Relaxed structures from a DFT study of these cases:
- H2O adsorbed on a full inhibitor layer of butylamine (bound by BuNH2 → C4H10N* + ½ H2; 6.1 per nm²) on bare W(110)
- the reaction C4H10N* + H2O → BuNH2 + OH* at a full inhibitor layer of butylamine (bound by BuNH2 → C4H10N* + ½ H2; 6.1 per nm²) on bare W(110)

They can include metastable forms and reference structures, such as a clean host or a free molecule. Learned potentials proposed many of the starting structures, and made any amorphous part.

A slab (C32H81N8OW84), relaxed in r2SCAN+rVV10 with the first 42 atoms held:
206
Lattice="12.9382 0 0 -5.9863 11.47 0 0 0 30" pbc="T T F"
W 3.862 0.273 6
W 11.586 0.819 6
W 6.373 1.366 6
W 1.159 1.912 6
W 8.883 2.458 6
W 3.669 3.004 6
W -1.545 3.55 6
W 6.18 4.096 6
W 0.966 4.643 6
W 8.69 5.189 6
W 3.476 5.735 6
W -1.738 6.281 6
W 5.986 6.827 6
W 0.772 7.374 6
W 8.497 7.92 6
W 3.283 8.466 6
W -1.931 9.012 6
W 5.793 9.558 6
W 0.579 10.104 6
W -4.635 10.651 6
W 3.09 11.197 6
W 0 0 8.235
W 7.724 0.546 8.235
W 2.51 1.092 8.235
W 10.235 1.639 8.235
W 5.021 2.185 8.235
W -0.193 2.731 8.235
W 7.531 3.277 8.235
W 2.317 3.823 8.235
W 10.042 4.37 8.235
W 4.828 4.916 8.235
W -0.386 5.462 8.235
W 7.338 6.008 8.235
W 2.124 6.554 8.235
W -3.09 7.1 8.235
W 4.635 7.647 8.235
W -0.579 8.193 8.235
W 7.145 8.739 8.235
W 1.931 9.285 8.235
W -3.283 9.832 8.235
W 4.442 10.378 8.235
W -0.772 10.924 8.235
W 5.799 9.557 10.442
W 3.864 0.275 10.483
W 11.591 0.824 10.473
W 6.37 1.367 10.483
W 1.168 1.93 10.472
W 8.879 2.455 10.489
W 3.675 3.015 10.491
W -1.561 3.531 10.462
W 6.176 4.096 10.481
W 0.967 4.643 10.47
W 8.679 5.177 10.48
W 3.476 5.73 10.466
W -1.754 6.264 10.467
W 5.992 6.834 10.485
W 0.778 7.38 10.455
W 8.495 7.915 10.483
W 3.291 8.473 10.473
W -1.935 9.008 10.477
W 0.575 10.101 10.468
W -4.63 10.655 10.473
W 3.094 11.199 10.473
W -0.413 5.441 12.527
W 0.063 0.059 12.559
W 7.684 0.507 12.646
W 4.701 7.728 12.565
W 1.965 9.235 12.621
W 2.568 1.057 12.677
W 10.279 1.579 12.67
W 5.012 2.259 12.681
W -0.182 2.716 12.707
W 7.531 3.198 12.682
W 2.286 3.939 12.669
W 10.025 4.317 12.703
W 4.815 4.907 12.694
W 7.325 6.074 12.667
W 2.075 6.567 12.667
W -3.103 7.006 12.652
W -0.626 8.17 12.654
W 7.189 8.774 12.717
W -3.284 9.889 12.679
W 4.444 10.377 12.691
W -0.758 10.821 12.659
N 10.235 0.243 14.426
N 3.839 1.588 14.419
N 1.026 3.351 14.385
N 8.831 3.621 14.428
N 5.983 5.584 14.373
N -1.715 7.386 14.358
O 1.926 7.914 14.371
N -4.471 9.228 14.425
N 0.631 11.169 14.374
H -1.492 6.435 14.654
H 0.858 10.227 14.696
H 4.119 0.673 14.771
H 1.343 2.484 14.813
H 9.098 2.706 14.787
H 5.254 7.52 14.785
H 2.782 8.058 14.8
H -4.169 8.328 14.794
H 3.348 11.468 14.828
H 6.259 4.751 14.889
H 0.246 5.185 15.044
H 12.006 1.023 15.203
H -5.119 11.05 15.222
H 3.277 3.417 15.282
H 8.369 5.48 15.281
C 5.57 6.603 15.338
H 6.111 1.472 15.366
H -2.045 9.195 15.363
C 11.202 0.357 15.535
C 0.696 4.275 15.477
C 6.638 0.543 15.583
C 3.74 2.477 15.591
C 8.747 4.505 15.606
H 3.596 5.863 15.635
C -1.633 8.206 15.578
C -4.619 10.138 15.569
H 5.661 10.845 15.718
H 7.669 0.848 15.819
H -0.574 8.358 15.838
H 4.749 2.756 15.933
H 6.435 6.955 15.919
H -3.627 10.466 15.914
H 1.618 4.624 15.965
H 9.759 4.693 15.996
H -1.228 3.539 16.059
C 4.44 6.183 16.261
H 6.899 3.665 16.357
H 1.975 1.587 16.471
C -0.234 3.657 16.51
H -3.392 7.397 16.529
H 6.553 9.273 16.46
H 9.992 1.759 16.642
H 3.903 8.239 16.585
H -0.955 10.982 16.575
H 0.113 2.642 16.739
C 7.893 3.94 16.735
C 10.6 0.865 16.834
C 2.997 1.855 16.767
C -2.332 7.551 16.758
C 7.577 9.532 16.754
C 0.072 11.299 16.794
H 4.742 5.309 16.854
H -1.922 6.545 16.901
H 3.474 0.907 17.043
H 8.052 8.588 17.044
H 0.636 10.372 16.974
H 8.333 3.001 17.098
H 2.853 11.094 17.108
H 1.897 6.887 17.209
C 4.015 7.322 17.182
H 11.417 1.205 17.478
H -0.53 5.502 17.584
H 7.289 5.837 17.551
H 4.355 10.349 17.598
C 3.806 11.297 17.608
H 2.542 3.74 17.685
H -5.862 11.407 17.675
H 5.54 1.622 17.85
C -0.314 4.453 17.808
C 7.762 4.912 17.901
C 2.714 7.041 17.92
H 4.82 7.536 17.896
H -2.615 9.345 17.899
C 6.097 0.7 18.04
C 2.966 2.776 17.98
C -2.168 8.354 18.039
C -5.366 10.47 17.953
H 7.13 1.013 18.221
H 8.763 5.2 18.241
H -1.1 8.53 18.214
H -4.333 10.746 18.194
H 3.993 2.992 18.295
H 10.592 3.889 18.321
H 0.668 4.459 18.291
H 2.798 6.14 18.534
H 2.438 7.868 18.578
C -1.352 3.902 18.776
H 5.953 4.081 18.758
H 1.154 1.981 18.868
C 9.55 0.256 19.049
H 5.866 9.613 18.99
H 9.102 1.252 19.096
H -1.114 2.874 19.062
C 6.969 4.34 19.068
H -3.845 7.479 19.098
H -1.478 11.173 19.129
C 2.186 2.201 19.153
C 6.907 9.878 19.188
C 5.547 0.008 19.278
C -2.782 7.675 19.254
H -2.299 6.714 19.447
H 2.634 1.268 19.503
H 7.437 3.43 19.452
H 7.421 8.969 19.509
H 0.134 10.576 19.509
H 10.496 0.304 19.596
H 2.903 11.036 19.579
H -1.406 4.493 19.692
H 6.895 5.053 19.892
H 2.158 2.895 19.996
H 6.919 10.579 20.025
H 5.583 0.662 20.152
H -2.682 8.288 20.153
